DFT results

At the PBEsol level, substitutional Lu on the Gd site (LuGd) in hexagonal GdCo5 (P6/mmm) (site fraction 1/6) (remark: not the ground state) shows a N(E) within ~0.4 eV of EF of 1.462 states/eV per atom, a spin polarization around the Fermi energy of -63.91 %, a total spin magnetic moment of the cell of 76.15 μ_B and a largest on-site spin moment of 6.771 μ_B.

At the vdW-DF level, a nanosheet of brucite-type H2FeO2 (thickness of 3 layers) shows a valence band maximum below the vacuum level of 1.79 eV.